Calculated properties

one added water molecule (whole or as two hydroxyls) in amorphous In-Zn oxide (In:Zn = 1:1), at a site beside a void where it rests at charge 0 as two hydroxyls, with O bonded to In at 2.12 Å, Zn at 2.16 Å, Zn at 2.29 Å, and O bonded to Zn at 2.04 Å, In at 2.29 Å, In at 2.33 Å, Fermi level at the conduction band minimum, against water vapour
functional: HSE06 (relaxed in HSE06)
remark: a learned potential made the glass; not checked against measurements, and a related check on crystals missed; without dispersion; one site in one model; includes a lasting rearrangement of the glass
formation energy (charge 0): -0.57 eV

SiHBr adsorbed on Si-terminated NbSi2(10-12)
functional: rev-vdW-DF2
remark: this method missed its lab check
formation energy (against SiH4(g), HBr(g) and H2(g)): -1.74 eV

Mo(HN(CH3)2)(NH2) adsorbed on Mo/N-terminated β-Mo2N(001)
functional: RPBE//rev-vdW-DF2
remark: the same calculation in rev-vdW-DF2 missed its lab check
formation energy (against Mo(s), CH4(g), NH3(g) and H2(g)): 2.41 eV

oxygen interstitial defect in a-In-Zn-O, In/Zn = 1/2, at a site where it rests at charge 0 as a peroxide ion, with O bonded to Zn at 2.00 Å, Zn at 2.07 Å, In at 2.24 Å, and O bonded to In at 2.19 Å, In at 2.51 Å, Fermi level at the conduction band minimum, against ½O2
functional: HSE06 (relaxed in HSE06)
remark: a learned potential made the glass; not checked against measurements, and a related check on crystals missed; one site in one model; a lower form of another sort isn't counted
formation energy (charge -1): 0.56 eV

AlH2(N(CH3)3) adsorbed on Al-terminated γ-TiAl(110)
functional: rev-vdW-DF2
remark: this method missed its lab check
formation energy (against Al(s), CH4(g), NH3(g) and H2(g)): 1.02 eV

interstitial oxygen in amorphous indium gallium zinc oxide (In:Ga:Zn = 4:1:1), site whose q = 0 relaxed structure is a peroxide, cation distances 2.01 Å (Zn), 2.21 Å (In) and 2.65 Å (In) for one O, 2.20 and 2.26 Å (both In) for the other, n-type limit with EF at the CBM, ½O2 reservoir
functional: DD-PBE0
remark: a learned potential made the glass; not checked against measurements, and a related check on crystals missed; one site in one model
formation energy (charge -2): -1.04 eV

SiH3 adsorbed on Mo(110) with an Br precoverage of 6.2 nm⁻², in-plane cell area 1.12 nm²
functional: optB88-vdW//rev-vdW-DF2
remark: the same calculation in rev-vdW-DF2 missed its lab check on clean surfaces; an adsorbed state may be short-lived
formation energy (against SiH4(g) and H2(g)): -1.28 eV
change in adsorption energy from the clean surface (positive if weaker): 0.67 eV

interstitial O in amorphous In-Ga-Zn oxide (In:Ga:Zn = 3:1:2), at a site where it rests at charge 0 as a peroxide ion, with O bonded to In at 2.12 Å, In at 2.20 Å, and O bonded to Zn at 2.03 Å, In at 2.19 Å, In at 2.27 Å, Fermi level at the conduction band minimum, against ½O2
functional: r2SCAN
remark: a learned potential made the glass; not checked against measurements, and a related check on crystals missed; a single hole may be bound too weakly; one site in one model
formation energy (charge -1): 0.10 eV

CHCHCCCH adsorbate on the Ni/Si-terminated NiSi(111) facet
functional: RPBE//rev-vdW-DF2
remark: the same calculation in rev-vdW-DF2 missed its lab check
formation energy (against CH4(g) and H2(g)): 7.42 eV

F on O's site in amorphous In-Ga-Zn oxide (In:Ga:Zn = 4:2:3), at an O site originally bonded to Ga at 1.80 Å, Zn at 1.89 Å, In at 2.14 Å, Fermi level at the conduction band minimum, against ½F2 and ½O2
functional: r2SCAN
remark: a learned potential made the glass; not checked against measurements; one site in one model
formation energy (charge +1): -0.86 eV

cyclo[CCH2CHCHCHCHCH2CH]* on Al-terminated θ-CuAl2(001)
functional: RPBE//rev-vdW-DF2
remark: the same calculation in rev-vdW-DF2 missed its lab check
formation energy (against CH4(g) and H2(g)): 10.34 eV

Al(Me-amd)(CH3)/CoAl(110) (Al/Co termination), Me-amd: N,N'-dimethylacetamidinate
functional: r2SCAN+rVV10//rev-vdW-DF2
remark: the same calculation in rev-vdW-DF2 missed its lab check; the slab's lower magnetic state isn't used
formation energy (against Al(s), CH4(g), NH3(g) and H2(g)): 2.52 eV

adsorbed cyclo[CH(Si)CHCHCHCH] on the Si-terminated Mo3Si(110) surface
functional: r2SCAN+rVV10//rev-vdW-DF2
remark: the same calculation in rev-vdW-DF2 missed its lab check
formation energy (against SiH4(g), CH4(g) and H2(g)): 5.77 eV

substitutional N on the O site in amorphous Ga-Zn-O (Ga:Zn = 1:1), in place of an O atom that was bonded to Ga at 1.84 and 1.86 Å and Zn at 1.94 Å, Fermi level at the bottom of the conduction band, with 1/2 N2 and 1/2 O2 as references
functional: DD-PBE0
remark: a learned potential made the glass; not checked against measurements, and a related check on crystals missed; one site in one model
formation energy (charge +1): 6.58 eV
formation energy (charge -1): 3.25 eV

CH2C(CH)OH adsorbed on Ru(10-15)
functional: optB88-vdW//rev-vdW-DF2
remark: the same calculation in rev-vdW-DF2 missed its lab check
formation energy (against CH4(g), H2O(g) and H2(g)): 2.31 eV

CHC adsorbed on Al/Rh-terminated RhAl(110)
functional: rev-vdW-DF2
remark: this method missed its lab check
formation energy (against CH4(g) and H2(g)): 3.07 eV

SiClF2 on Si-terminated h-MoSi2(10-11)
functional: rev-vdW-DF2
remark: this method missed its lab check; some starts fell apart, so it may be short-lived
formation energy (against HF(g), SiH4(g), HCl(g) and H2(g)): -4.01 eV

oxygen interstitial defect in a-In-Zn-O, In/Zn = 1/5, at a site where it rests at charge 0 as a peroxide ion, with O bonded to In at 2.19 Å, Zn at 2.32 Å, and O bonded to Zn at 1.99 Å, Zn at 2.02 Å, In at 2.34 Å, Fermi level at the conduction band minimum, against ½O2
functional: HSE06
remark: a learned potential made the glass; not checked against measurements, and a related check on crystals missed; one site in one model; includes a lasting rearrangement of the glass
formation energy (charge 0): 0.82 eV

Al(N(CH3)2)Cp adsorbed on Al/Sc-terminated Al3Sc(111)
functional: optB88-vdW//rev-vdW-DF2
remark: the same calculation in rev-vdW-DF2 missed its lab check
formation energy (against Al(s), CH4(g), NH3(g) and H2(g)): 5.59 eV

Ta(CH3O) on the Si-terminated (10-12) surface of TaSi2
functional: optB88-vdW//rev-vdW-DF2
remark: the same calculation in rev-vdW-DF2 missed its lab check
formation energy (against Ta(s), CH4(g), H2O(g) and H2(g)): -0.39 eV

Al_Ga near the a-Al2O3/a-InGa3Zn2O8 interface, 0.3 Å into the amorphous InGa3Zn2O8 from interface 1, at a site bonded to 4 O, Fermi level at the VBM of amorphous InGa3Zn2O8, against fcc Al and α-Ga
functional: r2SCAN
remark: one site in one model; not checked against measurements
formation energy (charge 0): -2.77 eV

interstitial O in amorphous InGaZnO4 of low density (5.24 g/cm³), at a site where it rests at charge 0 as a peroxide ion, with O bonded to Ga at 1.99 Å, In at 2.21 Å, and O bonded to Zn at 2.07 Å, In at 2.25 Å, Zn at 2.29 Å, Fermi level at the conduction band minimum, against ½O2
functional: HISS
remark: a learned potential made the glass; not checked against measurements, and a related check on crystals missed; one site in one model; includes a lasting rearrangement of the glass
formation energy (charge -2): -2.35 eV

cyclo[C(CH3)CH2CH2CHCH]* on Rh(111)
functional: RPBE//rev-vdW-DF2
remark: the same calculation in rev-vdW-DF2 missed its lab check
formation energy (against CH4(g) and H2(g)): 6.41 eV

SiN(CH3)2* on the Si-terminated RhSi(011) surface (MnP structure type, axes b < a < c)
functional: RPBE//rev-vdW-DF2
remark: the same calculation in rev-vdW-DF2 missed its lab check
formation energy (against CH4(g), NH3(g), SiH4(g) and H2(g)): 1.77 eV

PH2 adsorbed on Ru/Si-terminated CsCl-type RuSi(110)
functional: optB88-vdW//rev-vdW-DF2
remark: the same calculation in rev-vdW-DF2 missed its lab check
formation energy (against PH3(g) and H2(g)): -1.30 eV

ring-C5 adsorbed on Ir(211), ring-C5: a ring of bare carbon atoms
functional: r2SCAN+rVV10//rev-vdW-DF2
remark: the same calculation in rev-vdW-DF2 missed its lab check
formation energy (against CH4(g) and H2(g)): 9.76 eV

Ti(NH3)I4 adsorbate on the N/Ti-terminated TiN(100) facet
functional: rev-vdW-DF2
remark: this method missed its lab check
formation energy (against Ti(s), HI(g), NH3(g) and H2(g)): -9.12 eV

single F-for-O substitution in an amorphous oxide with cation composition In:Ga:Zn = 1:3:6, O site originally coordinated by Ga (1.83 Å), Zn (2.04 Å) and In (2.13 Å), EF at the CBM, referenced to ½F2 and ½O2
functional: r2SCAN
remark: a learned potential made the glass; not checked against measurements; one site in one model; in a larger cell the conduction band may take its electrons
formation energy (charge -1): 0.51 eV

V_O near the a-HfO2/a-InGaZnO4 interface, site with 2 Ga, 1 In and 1 Zn neighbors in amorphous InGaZnO4, 5.1 Å away from interface 1, electron chemical potential at the a-InGaZnO4 VBM, with respect to O2 molecules
functional: HSE06
remark: one site in one model; not checked against measurements
formation energy (charge +1): 1.87 eV
formation energy (charge 0): 4.09 eV

SiH3SiHSiH3 adsorbate on PtSi(011) with Si termination, indexed with axes b < a < c
functional: r2SCAN+rVV10//rev-vdW-DF2
remark: the same calculation in rev-vdW-DF2 missed its lab check
formation energy (against SiH4(g) and H2(g)): -1.28 eV

an O vacancy in amorphous In-Zn oxide (In:Zn = 1:3), mean over 5 sites with 4 Zn around the O site, Fermi level at the conduction band minimum, against ½O2
functional: HSE06
remark: a learned potential made the glass; not checked against measurements
formation energy (charge +2): 3.12 eV

Ge vacancy (V_Ge) near the interface of a coherent Si0.5Ge0.5 film on Si(001), 7.8 Å into the Si0.5Ge0.5 from interface 1, at a site bonded to 2 Ge + 2 Si, Fermi level at the VBM of Si0.5Ge0.5, against Ge
functional: r2SCAN
remark: one site in one model; not checked against measurements
formation energy (charge -2): 3.46 eV